Simulation summary

We ran HSE06 band edges on the r2SCAN+rVV10 line-up on an MFM capacitor at V = 0 (film: Pca21 Hf0.5Zr0.5O2 (001), both electrodes: W (110)) (8 cation planes thick, ordered alloy, bcc W strained to fit the film, abrupt single-domain model, polarization counted from cubic fluorite, with W in place of all the outermost cations and 1 O added for each outermost cation at its top interface, polarized away from the top interface) (remark: this method missed its lab check; the film became distorted at an interface) and found that its Schottky barrier for electrons ΦBn (P away from the contact) is 2.72 eV, its n-type Schottky barrier with polarisation pointing towards the interface is 2.45 eV, its Φp (P pointing away from the interface) is 3.08 eV and its depth of the valence-band maximum below the electrode Fermi level (P toward the interface) is 3.36 eV. When (0001)-oriented wurtzite Al0.67Sc0.33N between short-circuited titanium-terminated TiN(111) electrodes (8 cation planes thick, ordered alloy with zigzag chains of the rarer cation, rock-salt TiN strained to fit the film, abrupt single-domain model, with 1 N added for each outermost cation at its top interface, polarized away from the top interface) is calculated with PBEsol on r2SCAN+rVV10 geometries (remark: the same calculation in HSE06 missed its lab check; the electrode is strained by up to 5.6%; an electrode reconstructed), the Schottky barrier for electrons ΦBn (P away from the contact) is 1.79 eV, the n-type Schottky barrier with polarisation pointing towards the interface is 1.34 eV, the Φp (P pointing away from the interface) is 0.96 eV and the depth of the valence-band maximum below the electrode Fermi level (P toward the interface) is 1.41 eV. We ran RPBE on r2SCAN+rVV10 geometries on an MFM capacitor at V = 0 (film: Pca21 Hf0.5Zr0.5O2 (001), both electrodes: Mo (110)) (up-polarized monodomain film of 8 cation planes, chemically ordered, abrupt contacts, mismatch taken up by straining the bcc Mo, cubic fluorite as the zero of P, top contact with a complete Al layer replacing the outermost cations and 1/2 O missing per cation replaced) (remark: the same calculation in HSE06 missed its lab check) and found that its Schottky barrier for electrons ΦBn (P away from the contact) is 1.37 eV, its n-type Schottky barrier with polarisation pointing towards the interface is 0.85 eV, its Φp (P pointing away from the interface) is 2.76 eV and its depth of the valence-band maximum below the electrode Fermi level (P toward the interface) is 3.28 eV. When a short-circuited NiAl/BaTiO3/NiAl (001) heterostructure with Ni-terminated NiAl and with BaTiO3 in the tetragonal P4mm phase (thickness 17 cation planes, terminated by TiO2, NiAl in the CsCl structure strained to match the ferroelectric, abrupt junctions, single-domain state) is calculated with r2SCAN+rVV10 (remark: the same calculation in HSE06 missed its lab check; carriers spilled into the film in r2SCAN+rVV10, so barriers and fields reflect a pinned band edge, not the interface), the Schottky barrier for electrons ΦBn (P away from the contact) is 0.11 eV, the n-type Schottky barrier with polarisation pointing towards the interface is -0.26 eV, the Φp (P pointing away from the interface) is 2.11 eV and the depth of the valence-band maximum below the electrode Fermi level (P toward the interface) is 2.48 eV. We ran RPBE on r2SCAN+rVV10 geometries on a short-circuited Pt(111)/wurtzite Al0.67Sc0.33N(0001)/Pt(111) capacitor (8 cation planes thick, ordered alloy with zigzag chains of the rarer cation, fcc Pt strained to fit the film, single domain, with 1 N added for each outermost cation at its top interface, polarized away from the top interface) (remark: the same calculation in HSE06 missed its lab check; an interface reacted) and found that its Schottky barrier for electrons ΦBn (P away from the contact) is 2.01 eV, its n-type Schottky barrier with polarisation pointing towards the interface is 1.89 eV, its Φp (P pointing away from the interface) is 0.92 eV and its depth of the valence-band maximum below the electrode Fermi level (P toward the interface) is 1.04 eV. We ran PBEsol with a finer k-mesh on r2SCAN+rVV10 geometries on a shorted capacitor of polar (Pca21) Hf0.5Zr0.5O2 (111) between Ru(0001) electrodes (6 cation planes thick, ordered alloy, hcp Ru strained to fit the film, abrupt single-domain model, polarization counted from cubic fluorite, with 1/4 O added for each outermost cation at its top interface, polarized toward the top interface) (remark: the same calculation in HSE06 missed its lab check) and found that its Schottky barrier for electrons ΦBn (P away from the contact) is 1.57 eV, its n-type Schottky barrier with polarisation pointing towards the interface is 1.71 eV, its Φp (P pointing away from the interface) is 2.46 eV and its depth of the valence-band maximum below the electrode Fermi level (P toward the interface) is 2.32 eV. We ran PBEsol on r2SCAN+rVV10 geometries on a short-circuited CoSi2(110)/Hf0.5Zr0.5O2(001)/CoSi2(110) capacitor with a ferroelectric Pca2_1 film (single-domain ordered alloy with 8 cation layers, abrupt contacts to fluorite-type CoSi2 strained to the film's lattice, zero of polarization at cubic fluorite) (remark: the same calculation in HSE06 missed its lab check) and found that its Schottky barrier for electrons ΦBn (P away from the contact) is 1.39 eV, its n-type Schottky barrier with polarisation pointing towards the interface is 1.48 eV, its Φp (P pointing away from the interface) is 2.69 eV and its depth of the valence-band maximum below the electrode Fermi level (P toward the interface) is 2.60 eV. When the Pt(001)/P4mm-PbTiO3(001)/Pt(001) junction in short circuit (16 cation planes thick, ending in TiO2 below and PbO above, fcc Pt strained to fit the film, abrupt single-domain model, polarized away from the top interface) is calculated with RPBE on r2SCAN+rVV10 geometries (remark: the same calculation in HSE06 missed its lab check; a band edge is near the Fermi level in r2SCAN+rVV10, so carriers may spill into the film), the Schottky barrier for electrons ΦBn (P away from the contact) is 1.02 eV, the n-type Schottky barrier with polarisation pointing towards the interface is -0.03 eV, the Φp (P pointing away from the interface) is 0.71 eV and the depth of the valence-band maximum below the electrode Fermi level (P toward the interface) is 1.76 eV. When a short-circuited capacitor of tetragonal P4mm PbTiO3(001) with TiN(001) electrodes (17 cation planes thick, ending in PbO, rock-salt TiN strained to fit the film, abrupt single-domain model) is calculated with TASK on r2SCAN+rVV10 geometries (remark: the same calculation in HSE06 missed its lab check; the electrode is strained by up to 8.1%; carriers spilled into the film in r2SCAN+rVV10, so barriers and fields reflect a pinned band edge, not the interface), the Schottky barrier for electrons ΦBn (P away from the contact) is -0.11 eV, the n-type Schottky barrier with polarisation pointing towards the interface is -0.03 eV, the Φp (P pointing away from the interface) is 2.65 eV and the depth of the valence-band maximum below the electrode Fermi level (P toward the interface) is 2.58 eV. When a short-circuited capacitor of tetragonal P4mm BaTiO3(001) with TiN(001) electrodes (16 cation planes thick, ending in TiO2 below and BaO above, rock-salt TiN strained to fit the film, abrupt single-domain model, polarized toward the top interface) is calculated with spin-polarized r2SCAN+rVV10 on geometries relaxed without spin (remark: the same calculation in HSE06 missed its lab check; the electrode is strained by up to 6.1%; carriers spilled into the film in r2SCAN+rVV10, so barriers and fields reflect a pinned band edge, not the interface), the Schottky barrier for electrons ΦBn (P away from the contact) is -0.02 eV, the n-type Schottky barrier with polarisation pointing towards the interface is -0.21 eV, the Φp (P pointing away from the interface) is 2.24 eV and the depth of the valence-band maximum below the electrode Fermi level (P toward the interface) is 2.43 eV. We ran spin-polarized r2SCAN+rVV10 on geometries relaxed without spin on a short-circuited IrAl/KNbO3/IrAl (001) heterostructure with Ir-terminated IrAl and with KNbO3 in the tetragonal P4mm phase (thickness 17 cation planes, terminated by KO, IrAl in the CsCl structure strained to match the ferroelectric, abrupt junctions, single-domain state) (remark: the same calculation in HSE06 missed its lab check; the electrode is strained by up to 6.1%; sensitive to the k-mesh; carriers spilled into the film in r2SCAN+rVV10, so barriers and fields reflect a pinned band edge, not the interface) and found that its Schottky barrier for electrons ΦBn (P away from the contact) is 0.49 eV, its n-type Schottky barrier with polarisation pointing towards the interface is -0.31 eV, its Φp (P pointing away from the interface) is 1.49 eV and its depth of the valence-band maximum below the electrode Fermi level (P toward the interface) is 2.29 eV. When (0001)-oriented wurtzite GaN between short-circuited carbon-terminated TaC(111) electrodes (8 cation layers thick, rock-salt TaC strained to match the film, single domain) is calculated with r2SCAN+rVV10 (remark: the same calculation in HSE06 missed its lab check; an interface reacted; in GaN, electron barriers came out too high and hole barriers too low), the Schottky barrier for electrons ΦBn (P away from the contact) is 0.68 eV, the n-type Schottky barrier with polarisation pointing towards the interface is 1.58 eV, the Φp (P pointing away from the interface) is 1.62 eV and the depth of the valence-band maximum below the electrode Fermi level (P toward the interface) is 0.73 eV. When a wurtzite GaN(0001) capacitor with Zr(0001) electrodes under short-circuit boundary conditions (8 cation planes thick, hcp Zr strained to fit the film, single domain) is calculated with HSE06 band edges on the r2SCAN+rVV10 line-up (remark: this method missed its lab check; an electrode reconstructed; an interface reacted; in GaN, electron barriers came out too high and hole barriers too low), the Schottky barrier for electrons ΦBn (P away from the contact) is 0.89 eV, the n-type Schottky barrier with polarisation pointing towards the interface is 2.21 eV, the Φp (P pointing away from the interface) is 2.33 eV and the depth of the valence-band maximum below the electrode Fermi level (P toward the interface) is 1.01 eV. When the Rh(001)/P4mm-KNbO3(001)/Rh(001) junction in short circuit (17 cation planes thick, ending in KO, fcc Rh strained to fit the film, abrupt single-domain model) is calculated with RPBE on r2SCAN+rVV10 geometries (remark: the same calculation in HSE06 missed its lab check; a band edge is near the Fermi level in r2SCAN+rVV10, so carriers may spill into the film), the Schottky barrier for electrons ΦBn (P away from the contact) is 0.65 eV, the n-type Schottky barrier with polarisation pointing towards the interface is 0.07 eV, the Φp (P pointing away from the interface) is 0.99 eV and the depth of the valence-band maximum below the electrode Fermi level (P toward the interface) is 1.57 eV. We ran PBEsol on r2SCAN+rVV10 geometries on a shorted capacitor of polar (Pca21) HfO2 (001) between Ir(111) electrodes (8 cation planes thick, fcc Ir strained to fit the film, abrupt single-domain model, polarization counted from cubic fluorite) (remark: the same calculation in HSE06 missed its lab check; the electrode is strained by up to 6.4%) and found that its Schottky barrier for electrons ΦBn (P away from the contact) is 2.53 eV, its n-type Schottky barrier with polarisation pointing towards the interface is 2.58 eV, its Φp (P pointing away from the interface) is 1.85 eV and its depth of the valence-band maximum below the electrode Fermi level (P toward the interface) is 1.81 eV. We ran spin-polarized r2SCAN+rVV10 on geometries relaxed without spin on the Rh(001)/P4mm-BaTiO3(001)/Rh(001) junction in short circuit (16 cation layers, TiO2-terminated bottom and BaO-terminated top, fcc Rh strained to match the film, abrupt interfaces, single domain, polarization up after spontaneous reversal from down) (remark: the same calculation in HSE06 missed its lab check) and found that its Schottky barrier for electrons ΦBn (P away from the contact) is 0.48 eV, its n-type Schottky barrier with polarisation pointing towards the interface is 0.77 eV, its Φp (P pointing away from the interface) is 1.75 eV and its depth of the valence-band maximum below the electrode Fermi level (P toward the interface) is 1.46 eV. When a short-circuited IrAl/PbTiO3/IrAl (001) heterostructure with Ir-terminated IrAl and with PbTiO3 in the tetragonal P4mm phase (16 cation planes thick, ending in TiO2 below and PbO above, CsCl-type IrAl strained to fit the film, abrupt single-domain model, polarized away from the top interface) is calculated with spin-polarized r2SCAN+rVV10 on geometries relaxed without spin (remark: the same calculation in HSE06 missed its lab check; the electrode is strained by up to 8.3%; carriers spilled into the film in r2SCAN+rVV10, so barriers and fields reflect a pinned band edge, not the interface), the Schottky barrier for electrons ΦBn (P away from the contact) is 0.66 eV, the n-type Schottky barrier with polarisation pointing towards the interface is -0.24 eV, the Φp (P pointing away from the interface) is 1.35 eV and the depth of the valence-band maximum below the electrode Fermi level (P toward the interface) is 2.25 eV. When a short-circuited Al(111)/wurtzite Al0.67Sc0.33N(0001)/Al(111) capacitor (8 cation planes thick, ordered alloy with zigzag chains of the rarer cation, fcc Al strained to fit the film, abrupt single-domain model, with 1/3 H added for each outermost cation at its top interface, polarized toward the top interface) is calculated with LDA on r2SCAN+rVV10 geometries (remark: the same calculation in HSE06 missed its lab check; an electrode reconstructed), the Schottky barrier for electrons ΦBn (P away from the contact) is 0.56 eV, the n-type Schottky barrier with polarisation pointing towards the interface is 0.59 eV, the Φp (P pointing away from the interface) is 2.18 eV and the depth of the valence-band maximum below the electrode Fermi level (P toward the interface) is 2.16 eV. We ran RPBE on r2SCAN+rVV10 geometries on a tetragonal BaTiO3(001) film (space group P4mm) between two short-circuited RuO2-terminated SrRuO3(001) electrodes (17-cation-layer film, BaO termination, biaxial epitaxial strain of -2%, SrRuO3 (cubic perovskite) strained to the film lattice, abrupt monodomain model) (remark: the same calculation in HSE06 missed its lab check; sensitive to spin; carriers spilled into the film in r2SCAN+rVV10, so barriers and fields reflect a pinned band edge, not the interface) and found that its Schottky barrier for electrons ΦBn (P away from the contact) is 1.06 eV, its n-type Schottky barrier with polarisation pointing towards the interface is -0.15 eV, its Φp (P pointing away from the interface) is 0.87 eV and its depth of the valence-band maximum below the electrode Fermi level (P toward the interface) is 2.08 eV. When a short-circuited RhAl/BaTiO3/RhAl (001) heterostructure with Rh-terminated RhAl and with BaTiO3 in the tetragonal P4mm phase (16 cation planes thick, ending in TiO2 below and BaO above, CsCl-type RhAl strained to fit the film, abrupt single-domain model, polarized toward the top interface) is calculated with PBEsol on r2SCAN+rVV10 geometries (remark: the same calculation in HSE06 missed its lab check; the electrode is strained by up to 5.7%; a band edge may be pinned at the Fermi level), the Schottky barrier for electrons ΦBn (P away from the contact) is 0.22 eV, the n-type Schottky barrier with polarisation pointing towards the interface is 0.40 eV, the Φp (P pointing away from the interface) is 1.60 eV and the depth of the valence-band maximum below the electrode Fermi level (P toward the interface) is 1.43 eV. We ran PBEsol on r2SCAN+rVV10 geometries on a tetragonal PbTiO3(001) film (space group P4mm) between two short-circuited SrO-terminated SrRuO3(001) electrodes (17-cation-layer film, TiO2 termination, biaxial epitaxial strain of -3%, SrRuO3 (cubic perovskite) strained to the film lattice, abrupt monodomain model) (remark: the same calculation in HSE06 missed its lab check; sensitive to spin; carriers spilled into the film in r2SCAN+rVV10, so barriers and fields reflect a pinned band edge, not the interface) and found that its Schottky barrier for electrons ΦBn (P away from the contact) is 1.82 eV, its n-type Schottky barrier with polarisation pointing towards the interface is -0.54 eV, its Φp (P pointing away from the interface) is -0.15 eV and its depth of the valence-band maximum below the electrode Fermi level (P toward the interface) is 2.21 eV. We ran TASK on r2SCAN+rVV10 geometries on a short-circuited Mo(110)/wurtzite Al0.67Sc0.33N(0001)/Mo(110) capacitor (8 cation planes thick, ordered alloy with zigzag chains of the rarer cation, bcc Mo strained to fit the film, abrupt single-domain model, with 1 N added for each outermost cation at its top interface, polarized toward the top interface) (remark: the same calculation in HSE06 missed its lab check) and found that its Schottky barrier for electrons ΦBn (P away from the contact) is 1.46 eV, its n-type Schottky barrier with polarisation pointing towards the interface is 2.51 eV, its Φp (P pointing away from the interface) is 2.59 eV and its depth of the valence-band maximum below the electrode Fermi level (P toward the interface) is 1.55 eV. We ran RPBE on r2SCAN+rVV10 geometries on (0001)-oriented wurtzite AlN between short-circuited cobalt-terminated CoSi2(001) electrodes (8 cation layers in the film, CoSi2 (CaF2 prototype) strained to the film's in-plane lattice, sharp-interface monodomain model) (remark: the same calculation in HSE06 missed its lab check; an electrode reconstructed) and found that its Schottky barrier for electrons ΦBn (P away from the contact) is 3.15 eV, its n-type Schottky barrier with polarisation pointing towards the interface is 1.85 eV, its Φp (P pointing away from the interface) is 1.15 eV and its depth of the valence-band maximum below the electrode Fermi level (P toward the interface) is 2.44 eV. When (0001)-oriented wurtzite AlN between short-circuited titanium-terminated TiN(111) electrodes (sharp-interface monodomain model, 12 cation planes, TiN (NaCl prototype, Fm-3m) strained to the film's in-plane cell) is calculated with PBEsol with a finer k-mesh on r2SCAN+rVV10 geometries (remark: the same calculation in HSE06 missed its lab check; sensitive to spin), the Schottky barrier for electrons ΦBn (P away from the contact) is 1.81 eV, the n-type Schottky barrier with polarisation pointing towards the interface is 2.09 eV, the Φp (P pointing away from the interface) is 2.42 eV and the depth of the valence-band maximum below the electrode Fermi level (P toward the interface) is 2.14 eV. We ran r2SCAN+rVV10 on a polar orthorhombic ZrO2(111) thin film (space group Pca2_1) with tungsten (111) top and bottom electrodes shorted together (6 cation layers thick, bcc W strained to match the film, single domain with abrupt interfaces, polarization relative to cubic fluorite) (remark: the same calculation in HSE06 missed its lab check; the electrode is strained by up to 7.2%) and found that its Schottky barrier for electrons ΦBn (P away from the contact) is 0.85 eV, its n-type Schottky barrier with polarisation pointing towards the interface is 1.02 eV, its Φp (P pointing away from the interface) is 3.58 eV and its depth of the valence-band maximum below the electrode Fermi level (P toward the interface) is 3.41 eV. We ran LDA on r2SCAN+rVV10 geometries on a short-circuited VN(110)/Hf0.5Zr0.5O2(001)/VN(110) capacitor with a ferroelectric Pca2_1 film (8 cation planes thick, ordered alloy, rock-salt VN strained to fit the film, single domain, polarization counted from cubic fluorite) (remark: the same calculation in HSE06 missed its lab check; the electrode is strained by up to 6.4%; an electrode reconstructed; an interface reacted) and found that its Schottky barrier for electrons ΦBn (P away from the contact) is 1.65 eV, its n-type Schottky barrier with polarisation pointing towards the interface is 1.36 eV, its Φp (P pointing away from the interface) is 2.35 eV and its depth of the valence-band maximum below the electrode Fermi level (P toward the interface) is 2.64 eV. When a shorted capacitor of wurtzite Al0.67Sc0.33N (0001) between Ru(0001) electrodes (6 cation planes thick, ordered alloy with zigzag chains of the rarer cation, hcp Ru strained to fit the film, abrupt single-domain model) is calculated with LDA on r2SCAN+rVV10 geometries (remark: the same calculation in HSE06 missed its lab check; the film is so thin that its interfaces distort its middle), the Schottky barrier for electrons ΦBn (P away from the contact) is 0.96 eV, the n-type Schottky barrier with polarisation pointing towards the interface is 1.43 eV, the Φp (P pointing away from the interface) is 1.74 eV and the depth of the valence-band maximum below the electrode Fermi level (P toward the interface) is 1.27 eV. When the TiN/o-Hf0.5Zr0.5O2/TiN stack in short circuit ((001)-oriented Pca2_1 film, Ti-terminated (111) electrodes) (8 cation planes thick, ordered alloy, rock-salt TiN strained to fit the film, abrupt single-domain model, polarization counted from cubic fluorite, with 1 O removed for each outermost cation at its top interface, polarized away from the top interface) is calculated with r2SCAN+rVV10 (remark: the same calculation in HSE06 missed its lab check; the film became distorted at an interface), the Schottky barrier for electrons ΦBn (P away from the contact) is 1.09 eV, the n-type Schottky barrier with polarisation pointing towards the interface is 0.52 eV, the Φp (P pointing away from the interface) is 3.48 eV and the depth of the valence-band maximum below the electrode Fermi level (P toward the interface) is 4.06 eV. We ran HSE06 band edges on the r2SCAN+rVV10 line-up on a wurtzite AlN (0001) film sandwiched between short-circuited IrO2-terminated SrIrO3(001) electrodes (8 cation planes thick, cubic perovskite SrIrO3 strained to fit the film, single domain) (remark: this method missed its lab check; an electrode reconstructed; an interface reacted) and found that its Schottky barrier for electrons ΦBn (P away from the contact) is 3.52 eV, its n-type Schottky barrier with polarisation pointing towards the interface is 3.03 eV, its Φp (P pointing away from the interface) is 2.13 eV and its depth of the valence-band maximum below the electrode Fermi level (P toward the interface) is 2.62 eV. When the NbN/o-HfO2/NbN stack in short circuit ((001)-oriented Pca2_1 film, Nb-terminated (111) electrodes) (d = 8 cation planes, B1-phase NbN strained to be commensurate with the film, one domain, abrupt junctions, P referred to the cubic fluorite parent phase) is calculated with LDA on r2SCAN+rVV10 geometries (remark: the same calculation in HSE06 missed its lab check), the Schottky barrier for electrons ΦBn (P away from the contact) is 1.11 eV, the n-type Schottky barrier with polarisation pointing towards the interface is 1.72 eV, the Φp (P pointing away from the interface) is 3.23 eV and the depth of the valence-band maximum below the electrode Fermi level (P toward the interface) is 2.62 eV. When a short-circuited Cr(110)/wurtzite AlN(0001)/Cr(110) capacitor (8 cation layers thick, bcc Cr strained to match the film, abrupt interfaces, single domain) is calculated with RPBE on r2SCAN+rVV10 geometries (remark: the same calculation in HSE06 missed its lab check), the Schottky barrier for electrons ΦBn (P away from the contact) is 1.79 eV, the n-type Schottky barrier with polarisation pointing towards the interface is 2.56 eV, the Φp (P pointing away from the interface) is 2.57 eV and the depth of the valence-band maximum below the electrode Fermi level (P toward the interface) is 1.80 eV. When a short-circuited Ni(110)/wurtzite AlN(0001)/Ni(110) capacitor (8 cation planes in the film, lattice mismatch taken up by straining the fcc nickel, sharp-interface monodomain model) is calculated with RPBE on r2SCAN+rVV10 geometries (remark: the same calculation in HSE06 missed its lab check), the Schottky barrier for electrons ΦBn (P away from the contact) is 2.94 eV, the n-type Schottky barrier with polarisation pointing towards the interface is 2.39 eV, the Φp (P pointing away from the interface) is 1.38 eV and the depth of the valence-band maximum below the electrode Fermi level (P toward the interface) is 1.93 eV.